[HSE06+D3(BJ)] Pt3SnZrSe10 (P3m1), at 6 GPa: electronic density of states near the Fermi level (within about 0.4 eV) = 0.092 states/eV per atom
[GGA-PBEsol] Ga4NP2As (Cm), +2.4% biaxial strain in the (001) plane: strain-induced change in total energy = 10.55 meV/atom, direction-averaged in-plane stress σ_ip (positive for tension) = 3.775 GPa
[PET-OMat-S (machine-learned potential)] YNi2GeSb (Fmm2): volume = 17.9 Å3/atom
[optB86b-vdW] Hg2SiGeTe2 (Pm): electronic density of states near the Fermi level (within about 0.4 eV) = 0.307 states/eV per atom
[TM] VRbI6 (C2/m): E_form = -0.81 eV atom⁻¹
[r²SCAN] Hf2MnRu (Fm-3m) (remark: without LO-TO splitting): maximum zone-center phonon frequency (no LO-TO splitting) = 219 cm⁻¹
[PET-OMAD-S (machine-learned potential)] AlYN2 (P3m1) (remark: without LO-TO splitting): maximum zone-center phonon frequency (no LO-TO splitting) = 700 cm⁻¹
[GGA-PBEsol] BiLi2RbBr3Cl3 (P1), -1% biaxial strain in the (100) plane: static dielectric constant = 9.0
[SG4] ordered Cu5Sn0.5Ge0.5 (C2/m), at 3 GPa: volume = 12.3 Å3/atom
[optB88-vdW] IrKTe2 (P-3m1): bulk modulus = 50 GPa
[HSE] CrWB2 (Amm2): frequency of the lowest Γ-point optical mode (negative values denote imaginary frequencies) = 222.3 cm⁻¹
[HSE] Ru2Zr2Ca (I4/mmm): electronic density of states near the Fermi level (within about 0.2 eV) = 0.462 states/eV per atom
[DFT-LDA] AlAuMg (Cmcm) (remark: doubtful: it includes the strain energy of another functional's geometry): E_form = -0.48 eV atom⁻¹
[vdW-DF-cx] Mg2TeS (Pm): volume = 28.3 Å3/atom
[HSE] InAl4As4Sb (I-4m2), on the lattice of GaAl4As4Sb: calculated lowest direct band-gap energy E_dir = 1.731 eV
[HSE06@PBE] ordered Mg0.75Zn0.25Se (P4/mmm): calculated bandgap energy = 1.08 eV
[HISS+SOC] Ga2CuAu4Y (P4/mmm): calculated bandgap energy = 0.00 eV
[HISS] Zr3STe5 (P3m1): calculated bandgap energy = 0.00 eV
[AM05] NiPt2Mg (Cmmm), +2.25% shear strain between [010] and [100]: magnetic moment = 0.00 μB per atom
[LAK] Zn4Au2Rh (I4/mmm): electronic density of states near the Fermi level (within about 0.2 eV) = 0.281 states/eV per atom
[HSE] SrMgZnAl (F-43m), at 1.5 GPa: volume = 22.9 Å3/atom
[BLYP] ordered Cd0.25Zn0.75O (P-4m2): Debye temperature Θ_D from the average sound velocity = 321.5 K
[HSE] ZnLiBa4 (P4/mmm): calculated bandgap energy = 0.00 eV
[r²SCAN] Ba6Se3TeS2 (C2/m), -2% biaxial strain in the (001) plane: maximum first-shell bond length around selenium = 3.345 Å, strain perpendicular to the (001) plane = 1.300 %
[GGA-PBEsol] ordered Sr0.75Ca0.25O (Pm-3m): frequency of the lowest Γ-point optical mode (negative values denote imaginary frequencies) = 70.16 cm⁻¹
[HSE] ordered SrS0.2Se0.8 (I4/mmm), at 4 GPa: calculated bandgap energy = 2.95 eV
[r²SCAN] TlK2RbBr4 (P2/m): E_form = -1.82 eV atom⁻¹
[r²SCAN] SnCd5S4Se2 (P-3m1): crystal density = 6.126 g/cm³, nearest-neighbor distance averaged over all atoms = 2.778 Å, unit cell dimension a = 3.957 Å, c-axis lattice parameter = 19.33 Å, ⟨d⟩ from the Cd site to its 6 NNs = 2.782 Å
[HSE] TlRhTiMg (F-43m): calculated lowest direct band-gap energy E_dir = 1.546 eV, hole effective mass (harmonic mean over directions) = 0.719 mₑ
[GGA-PBEsol] ZnAu2LaSi (I-4m2), on the lattice of LaAu2ZnAl: electronic density of states near the Fermi level (within about 0.2 eV) = 0.494 states/eV per atom, Drude ħω_p (rms average over x, y and z) = 4.525 eV, intraband plasma frequency ω_p (E ∥ ab) = 4.862 eV, free-carrier plasma energy in the c direction = 3.764 eV, direction-averaged resistivity scaling figure of merit (ρ_0λ) = 14.86 10⁻¹⁶ Ω m², basal-plane ρλ = 12.76 10⁻¹⁶ Ω m²
[r2SCAN+D3(BJ)] SnZn2SiN4 (I-4), +1% biaxial strain in the (001) plane: volume = 11.7 Å3/atom
[GGA-PBEsol] Sc2SiSe (R-3m): volume = 19.8 Å3/atom